ωB97M-V/SMD//B3LYP-D4 gives the reaction Si(OH)3-SiH3 + F⁻ (Si-Si cleavage, aqueous, Si cluster model) (no further explicit waters, etchant at 1 mol/L, associative path) (remark: this method missed its lab check; with so few waters the separated reactants lie too high, so the etchant seems too reactive) an electronic energy of the reactant complex relative to the separated reactants of -59.3 kJ/mol, an electronic energy of the first transition state relative to the separated reactants (Si-F forms) of -55.0 kJ/mol, an electronic energy of the first intermediate relative to the separated reactants (adduct) of -85.7 kJ/mol, an electronic energy of the second transition state relative to the separated reactants (Si-Si breaks) of -67.0 kJ/mol, an electronic energy of the second intermediate relative to the separated reactants (with the bond broken and a new group on the center) of -74.3 kJ/mol and an electronic energy of the third transition state relative to the separated reactants (H transfer) of -63.0 kJ/mol.

ωB97M-V/SMD//B3LYP-D4 predicts that the aqueous cleavage of the Si-O bond of Si(CH3)3-OSi(OH)3 (a cluster model of a silylated oxide or low-k film) by water (helped by NH4⁺) (3 further explicit waters, etchant at 1 mol/L, direct path with no adduct) (remark: this method missed its lab check) has an electronic energy of the reactant complex relative to the separated reactants of -55.7 kJ/mol, an electronic energy of the transition state relative to the separated reactants (Si-O forms, Si-O breaks and 2 H transfers) of 72.7 kJ/mol and an electronic energy of the product complex relative to the separated reactants of -32.8 kJ/mol.

ωB97M-V/SMD//B3LYP-D4 predicts that the breaking of the silicon-hydrogen bond in SiH(GeH3)F-H (a molecular model of SiGe) by the F⁻ ion in water (3 further explicit waters, etchant at 1 mol/L, associative path) (remark: this method missed its lab check) has an electronic energy of the reactant complex relative to the separated reactants of -19.7 kJ/mol, an electronic energy of the intermediate relative to the separated reactants (adduct) of -68.3 kJ/mol, an electronic energy of the second transition state relative to the separated reactants (Si-O forms, Si-H breaks and 2 H transfers) of 41.9 kJ/mol and an electronic energy of the product complex relative to the separated reactants of -129.0 kJ/mol.

ωB97M-V/SMD//B3LYP-D4 gives the aqueous Si(OSiH3)F2-OSiH3 + HF2⁻ reaction (Si–O cleavage, SiO2 cluster model) (3 further explicit waters, etchant at 1 mol/L, associative path) (remark: this method missed its lab check) an electronic energy of the reactant complex relative to the separated reactants of -43.6 kJ/mol, an electronic energy of the first transition state relative to the separated reactants (Si-F forms) of -46.4 kJ/mol, an electronic energy of the first intermediate relative to the separated reactants (adduct) of -74.6 kJ/mol, an electronic energy of the second transition state relative to the separated reactants (Si-F forms and 3 H transfers) of -48.8 kJ/mol, an electronic energy of the second intermediate relative to the separated reactants (adduct) of -87.3 kJ/mol and an electronic energy of the third intermediate relative to the separated reactants (adduct) of -91.9 kJ/mol.

ωB97M-V/SMD//B3LYP-D4 gives the aqueous GeH(GeH3)(SiH3)-SiH3 + OH⁻ reaction (Ge–Si cleavage, SiGe cluster model) (3 further explicit waters, etchant at 1 mol/L, direct path with no adduct) (remark: this method missed its lab check) an electronic energy of the reactant complex relative to the separated reactants of -23.7 kJ/mol, an electronic energy of the intermediate relative to the separated reactants (with the bond broken and a new group on the center) of 51.7 kJ/mol, an electronic energy of the second transition state relative to the separated reactants (H transfer) of 75.2 kJ/mol and an electronic energy of the product complex relative to the separated reactants of -16.7 kJ/mol.

ωB97M-V/SMD//B3LYP-D4 predicts that the aqueous cleavage of the Si-O bond of Si(OSiH3)2(SiH3)-OSiH3 (a cluster model of silicon's native oxide) by HF with H3O⁺ (3 further explicit waters, etchant at 1 mol/L, its parts already together, associative path) (remark: this method missed its lab check) has an electronic energy of the reactant complex relative to the separated reactants of -28.9 kJ/mol, an electronic energy of the first transition state relative to the separated reactants (Si-F forms and 3 H transfers) of -6.5 kJ/mol, an electronic energy of the first intermediate relative to the separated reactants (adduct) of -32.4 kJ/mol, an electronic energy of the second intermediate relative to the separated reactants (adduct) of -32.5 kJ/mol, an electronic energy of the second transition state relative to the separated reactants (Si-O breaks) of -24.1 kJ/mol and an electronic energy of the product complex relative to the separated reactants of -50.8 kJ/mol.

ωB97M-V/SMD//B3LYP-D4 predicts that the cleavage of the Si–O bond by HCl in water for the Si(OH)2F-OSi(OH)3 cluster model of SiO2 (3 further explicit waters, etchant at 1 mol/L, its parts already together, associative path) (remark: this method missed its lab check) has an electronic energy of the reactant complex relative to the separated reactants of -69.9 kJ/mol, an electronic energy of the first transition state relative to the separated reactants (Si-Cl forms and H transfer) of 8.7 kJ/mol, an electronic energy of the intermediate relative to the separated reactants (adduct) of 6.4 kJ/mol, an electronic energy of the second transition state relative to the separated reactants (Si-O breaks) of 14.9 kJ/mol and an electronic energy of the product complex relative to the separated reactants of -5.6 kJ/mol.

ωB97M-V/SMD//B3LYP-D4 predicts that the wet-etch step in which aqueous F⁻ breaks the Si-C bond of the SiC or SiCO model cluster Si(CH2SiH3)F2-CH2SiH3 (3 further explicit waters, etchant at 1 mol/L, associative path) (remark: this method missed its lab check) has an electronic energy of the reactant complex relative to the separated reactants of -24.7 kJ/mol, an electronic energy of the first transition state relative to the separated reactants (Si-F forms) of -29.7 kJ/mol, an electronic energy of the intermediate relative to the separated reactants (adduct) of -57.5 kJ/mol, an electronic energy of the second transition state relative to the separated reactants (Si-O forms, Si-C breaks and H transfer) of 87.5 kJ/mol and an electronic energy of the product complex relative to the separated reactants of -148.2 kJ/mol.

ωB97M-V/SMD//B3LYP-D4 gives the aqueous cleavage of the B-O bond of B(OH)2-OSi(OH)3 (a cluster model of borosilicate glass) by water (helped by F⁻) (3 further explicit waters, etchant at 1 mol/L, associative path) (remark: this method missed its lab check) an electronic energy of the reactant complex relative to the separated reactants of -69.5 kJ/mol, an electronic energy of the first transition state relative to the separated reactants (B-O forms) of -51.1 kJ/mol, an electronic energy of the first intermediate relative to the separated reactants (adduct) of -60.1 kJ/mol, an electronic energy of the second transition state relative to the separated reactants (H transfer) of -45.2 kJ/mol, an electronic energy of the second intermediate relative to the separated reactants (adduct) of -53.7 kJ/mol and an electronic energy of the third transition state relative to the separated reactants (B-O breaks and H transfer) of -34.9 kJ/mol.

ωB97M-V/SMD//B3LYP-D4 predicts that the aqueous GeH2(OH)-SnH3 + OH⁻ reaction (Ge–Sn cleavage, GeSn cluster model) (3 further explicit waters, etchant at 1 mol/L, direct path with no adduct) (remark: this method missed its lab check) has an electronic energy of the reactant complex relative to the separated reactants of -47.2 kJ/mol, an electronic energy of the first transition state relative to the separated reactants (Ge-O forms, Ge-Sn breaks and H transfer) of 11.3 kJ/mol, an electronic energy of the intermediate relative to the separated reactants (with the bond broken and a new group on the center) of -49.7 kJ/mol, an electronic energy of the second transition state relative to the separated reactants (H transfer) of 27.0 kJ/mol and an electronic energy of the product complex relative to the separated reactants of -32.0 kJ/mol.

ωB97M-V/SMD//B3LYP-D4 gives the reaction in water in which the HO2⁻ anion oxidizes the Ge–H bond of the Ge cluster model GeH2(GeH3)-H (3 further explicit waters, etchant at 1 mol/L, one-step oxidation) (remark: this method missed its lab check) an electronic energy of the reactant complex relative to the separated reactants of -22.1 kJ/mol and an electronic energy of the product complex relative to the separated reactants of -387.2 kJ/mol.

ωB97M-V/SMD//B3LYP-D4 gives the aqueous cleavage of the Si-N bond of Si(NH2)2(OH)-NHSiH3 (a cluster model of silicon nitride) by OH⁻ (3 further explicit waters, etchant at 1 mol/L, associative path) (remark: this method missed its lab check) an electronic energy of the reactant complex relative to the separated reactants of -71.0 kJ/mol, an electronic energy of the first transition state relative to the separated reactants (Si-O forms) of -15.8 kJ/mol, an electronic energy of the first intermediate relative to the separated reactants (adduct) of -62.4 kJ/mol, an electronic energy of the second transition state relative to the separated reactants (H transfer) of -22.6 kJ/mol, an electronic energy of the second intermediate relative to the separated reactants (adduct) of -32.4 kJ/mol and an electronic energy of the third transition state relative to the separated reactants (Si-N breaks) of -24.9 kJ/mol.

ωB97M-V/SMD//B3LYP-D4 gives the [B(OH)F2-F]⁻ + OH⁻ reaction (B–F bond cleavage, aqueous) (3 further explicit waters, etchant at 1 mol/L, dissociative path) (remark: this method missed its lab check; continuum solvation is poor at so high a charge) an electronic energy of the reactant complex relative to the separated reactants of -31.1 kJ/mol, an electronic energy of the first transition state relative to the separated reactants (B-F breaks) of 17.1 kJ/mol, an electronic energy of the intermediate relative to the separated reactants (with the bond broken and nothing in its place) of 0.4 kJ/mol, an electronic energy of the second transition state relative to the separated reactants (B-O forms) of 14.9 kJ/mol and an electronic energy of the product complex relative to the separated reactants of -74.4 kJ/mol.

ωB97M-V/SMD//B3LYP-D4 predicts that the aqueous oxidation of the Si-Si bond of Si(OH)-Si under the dimer of a nine-atom cage cut from Si(100) and capped with H (a cluster model of silicon) by H2O2 (3 further explicit waters, etchant at 1 mol/L, multistep oxidation) (remark: this method missed its lab check) has an electronic energy of the reactant complex relative to the separated reactants of -37.1 kJ/mol, an electronic energy of the first transition state relative to the separated reactants (Si-O forms and H transfer) of 20.2 kJ/mol, an electronic energy of the intermediate relative to the separated reactants (adduct) of 16.1 kJ/mol, an electronic energy of the second transition state relative to the separated reactants (Si-O forms, Si-Si breaks, O-O breaks and 3 H transfers) of 32.6 kJ/mol and an electronic energy of the product complex relative to the separated reactants of -550.8 kJ/mol.

ωB97M-V/SMD//B3LYP-D4 predicts that the aqueous cleavage of the Si-O bond of Si(OH)3-OSiH3 (a cluster model of SiO2) by HF2⁻ (1 further explicit water, etchant at 1 mol/L, associative path) (remark: this method missed its lab check; with so few waters the separated reactants lie too high, so the etchant seems too reactive) has an electronic energy of the reactant complex relative to the separated reactants of -56.2 kJ/mol, an electronic energy of the first transition state relative to the separated reactants (Si-F forms) of -25.6 kJ/mol, an electronic energy of the intermediate relative to the separated reactants (adduct) of -46.7 kJ/mol, an electronic energy of the second transition state relative to the separated reactants (Si-O breaks and H transfer) of -28.0 kJ/mol and an electronic energy of the product complex relative to the separated reactants of -60.7 kJ/mol.

ωB97M-V/SMD//B3LYP-D4 predicts that the aqueous cleavage of the Ga-O bond of Ga(OH)2(H2O)-OSn(OH)3 (a cluster model of an oxide of In, Ga, Zn or Sn, such as IGZO or ITO) by acid hydrolysis with H3O⁺ (3 further explicit waters, etchant at 1 mol/L, hydrolysis) (remark: this method missed its lab check; includes the metal's uptake of water; the metal may hold too few waters; forms with a further bridge, which can be much lower, were left out) has an electronic energy of the reactant complex relative to the separated reactants of -154.1 kJ/mol, an electronic energy of the transition state relative to the separated reactants (Ga-O breaks) of -105.1 kJ/mol and an electronic energy of the product complex relative to the separated reactants of -124.8 kJ/mol.

ωB97M-V/SMD//B3LYP-D4 predicts that the F⁻-assisted hydrolysis of the Si–Si bond in the silicon cluster model Si(SiH3)F2-SiH3 in aqueous solution (3 further explicit waters, etchant at 1 mol/L, associative path) (remark: this method missed its lab check) has an electronic energy of the reactant complex relative to the separated reactants of -41.8 kJ/mol, an electronic energy of the first transition state relative to the separated reactants (Si-O forms and 2 H transfers) of -14.8 kJ/mol, an electronic energy of the first intermediate relative to the separated reactants (adduct) of -58.2 kJ/mol, an electronic energy of the second transition state relative to the separated reactants (Si-Si breaks) of -2.7 kJ/mol, an electronic energy of the second intermediate relative to the separated reactants (with the bond broken and a new group on the center) of -8.5 kJ/mol and an electronic energy of the third transition state relative to the separated reactants (H transfer) of 0.2 kJ/mol.

ωB97M-V/SMD//B3LYP-D4 predicts that silicon–chlorine bond cleavage in SiCl2(OH)-Cl by HF under aqueous conditions (3 further explicit waters, etchant at 1 mol/L, associative path) (remark: this method missed its lab check) has an electronic energy of the reactant complex relative to the separated reactants of -30.4 kJ/mol, an electronic energy of the first transition state relative to the separated reactants (Si-F forms and 2 H transfers) of -5.5 kJ/mol, an electronic energy of the intermediate relative to the separated reactants (adduct) of -60.3 kJ/mol, an electronic energy of the second transition state relative to the separated reactants (Si-Cl breaks) of -56.1 kJ/mol and an electronic energy of the product complex relative to the separated reactants of -84.0 kJ/mol.

ωB97M-V/SMD//B3LYP-D4 predicts that the hydrolytic cleavage of the Ge-Ge bond of GeH2F-GeH3 in liquid water (cluster model for Ge) (3 further explicit waters, in pure water, associative path) (remark: this method missed its lab check) has an electronic energy of the reactant complex relative to the separated reactants of -25.3 kJ/mol, an electronic energy of the first transition state relative to the separated reactants (Ge-O forms and 2 H transfers) of 42.6 kJ/mol, an electronic energy of the first intermediate relative to the separated reactants (adduct) of 40.8 kJ/mol, an electronic energy of the second transition state relative to the separated reactants (Ge-Ge breaks) of 106.4 kJ/mol, an electronic energy of the second intermediate relative to the separated reactants (with the bond broken and a new group on the center) of 100.3 kJ/mol and an electronic energy of the third transition state relative to the separated reactants (H transfer) of 103.0 kJ/mol.

ωB97M-V/SMD//B3LYP-D4 predicts that the reaction of the F⁻ anion with the silicon nitride model compound Si(NH2)F2-NH2 to break the Si–N bond under aqueous conditions (3 further explicit waters, etchant at 1 mol/L, associative path) (remark: this method missed its lab check) has an electronic energy of the reactant complex relative to the separated reactants of -28.7 kJ/mol, an electronic energy of the first transition state relative to the separated reactants (Si-O forms) of -18.9 kJ/mol, an electronic energy of the first intermediate relative to the separated reactants (adduct) of -34.6 kJ/mol, an electronic energy of the second transition state relative to the separated reactants (2 H transfers) of -12.7 kJ/mol, an electronic energy of the second intermediate relative to the separated reactants (adduct) of -46.4 kJ/mol and an electronic energy of the third transition state relative to the separated reactants (2 H transfers) of -37.1 kJ/mol.

ωB97M-V/SMD//B3LYP-D4 gives the aqueous cleavage of the Si-Si bond of SiH-Si at a corner of a ten-atom cage cut from silicon and capped with H, as on a (111) face (a cluster model of silicon) by HF (3 further explicit waters, etchant at 1 mol/L, associative path) (remark: this method missed its lab check) an electronic energy of the reactant complex relative to the separated reactants of -22.1 kJ/mol, an electronic energy of the first transition state relative to the separated reactants (Si-F forms and 2 H transfers) of 34.8 kJ/mol, an electronic energy of the second transition state relative to the separated reactants (Si-Si breaks and H transfer) of 79.6 kJ/mol and an electronic energy of the product complex relative to the separated reactants of -56.3 kJ/mol.

ωB97M-V/SMD//B3LYP-D4 gives the aqueous cleavage of the Si-O bond of Si(CH3)3-OSiH3 (a cluster model of a low-k organosilicate) by HO2⁻ (keeping its O-O bond) (3 further explicit waters, etchant at 1 mol/L, associative path) (remark: this method missed its lab check) an electronic energy of the reactant complex relative to the separated reactants of -30.0 kJ/mol, an electronic energy of the first transition state relative to the separated reactants (Si-O forms) of -4.8 kJ/mol, an electronic energy of the intermediate relative to the separated reactants (adduct) of -16.0 kJ/mol, an electronic energy of the second transition state relative to the separated reactants (Si-O breaks) of -6.0 kJ/mol and an electronic energy of the product complex relative to the separated reactants of -45.8 kJ/mol.

ωB97M-V/SMD//B3LYP-D4 predicts that the aqueous Si(OH)3-OSiH3 + F⁻ reaction (Si–O cleavage, SiO2 cluster model) (2 further explicit waters, etchant at 1 mol/L, associative path) (remark: this method missed its lab check) has an electronic energy of the reactant complex relative to the separated reactants of -70.1 kJ/mol, an electronic energy of the first transition state relative to the separated reactants (Si-F forms) of -47.9 kJ/mol, an electronic energy of the intermediate relative to the separated reactants (adduct) of -67.3 kJ/mol, an electronic energy of the second transition state relative to the separated reactants (Si-O breaks) of -25.6 kJ/mol and an electronic energy of the product complex relative to the separated reactants of -49.4 kJ/mol.

ωB97M-V/SMD//B3LYP-D4 gives the aqueous cleavage of the Si-O bond of Si((CH2)3NH2)(OH)2-OSiH3 (a cluster model of a low-k film or a silane's monolayer) by HF (3 further explicit waters, etchant at 1 mol/L, associative path) (remark: this method missed its lab check) an electronic energy of the reactant complex relative to the separated reactants of -90.4 kJ/mol, an electronic energy of the first transition state relative to the separated reactants (Si-F forms) of -56.9 kJ/mol, an electronic energy of the intermediate relative to the separated reactants (adduct) of -67.8 kJ/mol, an electronic energy of the second transition state relative to the separated reactants (Si-O breaks) of -42.4 kJ/mol and an electronic energy of the product complex relative to the separated reactants of -68.6 kJ/mol.